Calculated properties

Within r2SCAN+rVV10, SrNH (strontium imide) in Pnma is found to have a bulk modulus B_0 of 61 GPa.

Within r²SCAN, Y4TiN5 in I4/mmm is found to have a bulk modulus B_0 of 176 GPa.